With DFT (PBE), we obtain for MgSnN2 (R3m) (at 7.5 GPa) (remark: without LO-TO splitting) an ω$_{max}$(Γ) of 676 cm⁻¹.